Calculations on SnGe9Si2 (P3m1, no. 156) (-2.4% equibiaxial strain in (0001)) with GFN1-xTB (tight binding) yield an energy relative to the unstrained cell of 9.283 meV/atom and a mean in-plane stress, positive in tension of -2.885 GPa. With rigid-ion Morse (force field), we obtain for ordered Mg0.5Zn0.5O (P-4m2, no. 115) (-3% equibiaxial strain in (001)) an energy relative to the unstrained cell of 5.571 meV/atom and a mean in-plane stress, positive in tension of -2.689 GPa. With GGA-PBEsol, we obtain for InGa2Al3N6 (P3m1, no. 156) (-0.8% equibiaxial strain in (11-20)) an energy relative to the unstrained cell of 1.757 meV/atom and a mean in-plane stress, positive in tension of -2.910 GPa. With GGA-PBE, we obtain for NaNO2 (sodium nitrite) (Imm2, no. 44) (-1% [010] uniaxial strain) an energy relative to the unstrained cell of 0.292 meV/atom and a uniaxial stress, positive in tension of -0.523 GPa. With GGA-PBEsol, we obtain for CuInAsCl (I212121, no. 24) (-1% equibiaxial strain in (100)) an energy relative to the unstrained cell of 0.844 meV/atom and a mean in-plane stress, positive in tension of -0.452 GPa. Calculations on δ-iron(II) selenide (under biaxial strain of +1.5% in the (0001) plane, other dimensions fixed) with PET-OMat-S (machine-learned potential) yield an energy relative to the unstrained cell of 5.680 meV/atom and a mean in-plane stress, positive in tension of 3.482 GPa. Calculations on W2MoN3 (Imm2, no. 44) (-1.2% equibiaxial strain in (001)) with SevenNet-0 (machine-learned potential) yield an energy relative to the unstrained cell of 4.974 meV/atom and a mean in-plane stress, positive in tension of -6.422 GPa. With GFN1-xTB (tight binding), we obtain for ordered Ga0.2Al0.8P (Imm2, no. 44) (-1% [010] uniaxial strain) an energy relative to the unstrained cell of 0.693 meV/atom and a uniaxial stress, positive in tension of -1.051 GPa. Calculations on Cd2AsCl (R3m, no. 160) (under biaxial strain of +2.4% in the (0001) plane, other dimensions fixed) with WC yield an energy relative to the unstrained cell of 11.94 meV/atom and a mean in-plane stress, positive in tension of 2.651 GPa. Calculations on Ba2SI2 (Ibam, no. 72) ([010] axis strained by +3%, remaining dimensions unchanged) with PET-MAD-S 1.6 (machine-learned potential) yield an energy relative to the unstrained cell of 4.536 meV/atom and a uniaxial stress, positive in tension of 1.040 GPa. Calculations on ordered MoS1.5Se0.25Te0.25 (Pm, no. 6) (strained +2.25% in shear between [010] and [001]) with PET-MAD-S 1.6+D3(BJ) (machine-learned potential) yield an energy relative to the unstrained cell of 0.495 meV/atom and a shear stress of 0.321 GPa. With PET-OMAD-S (machine-learned potential), we obtain for Si8C7Ge (Pm, no. 6) ([001] axis strained by +2.4%, remaining dimensions unchanged) an energy relative to the unstrained cell of 8.295 meV/atom and a uniaxial stress, positive in tension of 9.368 GPa. With SevenNet-0 (machine-learned potential), we obtain for ScTaO4 (P21) (+4.5% biaxial strain in the (100) plane, other dimensions held) an energy relative to the unstrained cell of 52.93 meV/atom and a mean in-plane stress, positive in tension of 13.52 GPa. Calculations on ordered K0.8Na0.2Cl (C2/m, no. 12) (-2% equibiaxial strain in (001)) with SevenNet-l3i5+D3(BJ) (machine-learned potential) yield an energy relative to the unstrained cell of 2.809 meV/atom and a mean in-plane stress, positive in tension of -0.807 GPa. Calculations on α-beryllium oxide (strained +1.12% in shear between [0001] and [11-20]) with GGA-PBE yield an energy relative to the unstrained cell of 0.742 meV/atom and a shear stress of 2.767 GPa. Calculations on Mg2TiGeO6 (R3, no. 146) (under biaxial strain of +3.6% in the (0001) plane, other dimensions fixed) with rigid-ion Morse (force field) yield an energy relative to the unstrained cell of 36.93 meV/atom and a mean in-plane stress, positive in tension of 14.84 GPa. With r2SCAN+rVV10, we obtain for h-BN (P63/mmc) (+1.5% biaxial strain in the (0001) plane, other dimensions held) an energy relative to the unstrained cell of 13.21 meV/atom and a mean in-plane stress, positive in tension of 15.81 GPa. Calculations on CuPt-ordered Ga2PAs (R3m) (+2.4% uniaxial strain along [0001]) with PET-OMat-S (machine-learned potential) yield an energy relative to the unstrained cell of 5.276 meV/atom and a uniaxial stress, positive in tension of 3.116 GPa. With GFN1-xTB (tight binding), we obtain for GaN (gallium nitride) (+1.5% [11-20] uniaxial strain) an energy relative to the unstrained cell of 1.320 meV/atom and a uniaxial stress, positive in tension of 2.169 GPa. With PET-MAD-S 1.6 (machine-learned potential), we obtain for GeSi2O6 (C222, no. 21) (-1.5% equibiaxial strain in (001)) an energy relative to the unstrained cell of 2.486 meV/atom and a mean in-plane stress, positive in tension of -1.812 GPa. With PET-OMat-S (machine-learned potential), we obtain for Ru8CuAl7 (I4/mmm) (+1% biaxial strain in the (001) plane) an energy relative to the unstrained cell of 2.217 meV/atom and a mean in-plane stress, positive in tension of 2.611 GPa. With PET-OMat-S (machine-learned potential), we obtain for Al3InN4 (P63mc) (+3% biaxial strain in the (0001) plane) an energy relative to the unstrained cell of 22.80 meV/atom and a mean in-plane stress, positive in tension of 9.807 GPa. With GGA-PBEsol, we obtain for RbCuTiN2 (P-4m2) (+0.75% uniaxial strain along [001]) an energy relative to the unstrained cell of 0.235 meV/atom. Calculations on ordered Ge0.25Si0.75O2 (P-4, no. 81) (+1.6% equibiaxial strain in (001)) with rigid-ion Morse (force field) (remark: doubtful) yield an energy relative to the unstrained cell of 3.417 meV/atom and a mean in-plane stress, positive in tension of 1.862 GPa. With GGA-PBEsol, we obtain for NaCl (sodium chloride) ([111] axis strained by +3%, remaining dimensions unchanged) an energy relative to the unstrained cell of 1.802 meV/atom and a uniaxial stress, positive in tension of 1.242 GPa. Calculations on a 2D sheet of ordered W0.5Mo0.5Te2 (biaxially strained in plane by +1.6%) with PET-MAD-S 1.6 (machine-learned potential) yield an energy relative to the unstrained cell of 5.902 meV/atom and a mean in-plane stress, positive in tension of 1.604 N/m. Calculations on a sheet of WMo2S4TeSe (+1.5% biaxial strain in its plane) with PET-OMAD-S (machine-learned potential) yield an energy relative to the unstrained cell of 6.054 meV/atom and a mean in-plane stress, positive in tension of 2.115 N/m. With PET-OMat-S+D3(BJ) (machine-learned potential), we obtain for Zr3SiO8 (P-43m, no. 215) (+3.6% [110] uniaxial strain) an energy relative to the unstrained cell of 9.642 meV/atom and a uniaxial stress, positive in tension of 7.951 GPa. With PET-OMat-S (machine-learned potential), we obtain for SrSe (strontium selenide) (Fm-3m, no. 225) (strained +1.2% in shear between [001] and [110]) an energy relative to the unstrained cell of 0.301 meV/atom and a shear stress of 0.254 GPa. Calculations on ordered Ga0.5Al0.5P0.5Sb0.5 (P3m1, no. 156) (+2% equibiaxial strain in (0001)) with PBE+D3(BJ) yield an energy relative to the unstrained cell of 7.909 meV/atom and a mean in-plane stress, positive in tension of 2.517 GPa. Calculations on SnSi2 (Cm, no. 8) ([100] axis strained by +3.6%, remaining dimensions unchanged) with PET-OMat-S (machine-learned potential) yield an energy relative to the unstrained cell of 11.38 meV/atom and a uniaxial stress, positive in tension of 3.899 GPa. Calculations on Co3Ni2Si10 (C2/m) (-2% uniaxial strain along [100]) with PET-OMat-S (machine-learned potential) yield an energy relative to the unstrained cell of 2.868 meV/atom and a uniaxial stress, positive in tension of -3.589 GPa.